Sr4Bi2O (space group I4/mmm)
functional: HSE06@PBE
calculated bandgap: 1.57 eV

gallium monophosphide
functional: GW (G0W0 from PBE)
calculated bandgap: 2.07 eV
lab value: band gap 2.26 eV (cubic, 300 K)

ordered Sn$_{0.5625}$Si$_{0.4375}$ (space group Cm, No. 8), +1.2% (001) biaxial strain
functional: DFT-r2SCAN
remark: doubtful: the gap is so narrow that the bands may be crossed or inverted
calculated minimum direct energy gap: 0.082 eV

Cr$_3$Au$_3$C (chromium gold carbide) (space group Fd-3m, No. 227)
functional: DFT-PBE
largest single-site spin moment (m$_{max}$): 2.550 Bohr magnetons

tungsten(VI) sulfide (space group P4/nmm, No. 129), under 0.5 GPa pressure
functional: DFT (LDA)
cell volume per atom: 26.7 Å3/atom

Dy2CoC4 (space group Ibam)
functional: DFT-PBE
cell volume per atom: 12.9 Å3/atom

lead zirconate titanate 50/50 (space group Amm2, No. 38), +2% uniaxial deformation along [010]
functional: DFT-PBE
cell volume per atom: 14.3 Å3/atom

BaSrIrO$_4$ (barium strontium iridium oxide) (space group I4mm, No. 107), applied [110]–[001] shear of +4.5%
functional: MACE-MPA-0 (machine-learned potential)
strain energy: 3.987 meV/atom
shearing stress (τ): 1.885 GPa

hexagonal lanthanum trichloride
functional: DFT-PBE
density: 3.713 g/cm³
⟨d$_{NN}$⟩: 2.960 Å
unit-cell parameter a: 7.604 Å
lattice parameter c: 4.380 Å
mean distance between the chlorine site and the 11 closest atoms: 3.319 Å
lab value: density 3.86 g/cm³ (single crystal), a = 7.48, c = 4.38 Å (Y(OH)3 type)

PbSiC2 (space group P-4m2)
functional: MACE-MPA-0 (machine-learned potential)
heat of formation: 0.62 eV/atom

cubic caesium tin bromide
functional: DFT-PBEsol
cell volume per atom: 38.7 Å3/atom

CsSr$_2$AsCl$_2$ (space group P-6m2, No. 187), applied [0001]–[1-100] shear of +2.25%
functional: MACE-MPA-0 (machine-learned potential)
strain energy: 0.417 meV/atom
shearing stress (τ): 0.164 GPa

ordered Hf$_{0.5}$Zr$_{0.5}$Se$_2$ (space group Pc, No. 7), -2% (010) biaxial strain
functional: DFT-PBE
cell volume per atom: 22.7 Å3/atom

MoSSe, sheet, biaxial strain ε$_∥$ = -1%
functional: DFT-PBEsol
calculated minimum direct energy gap: 1.632 eV

ScIn2GaO6 (space group R3)
functional: DFT-PBEsol
remark: doubtful: it includes the strain energy of another functional's geometry
heat of formation: -2.19 eV/atom

Ge3Pb5O8 (space group Imm2)
functional: DFT-PBEsol
hole effective mass (harmonic mean over directions): 2.170 m_0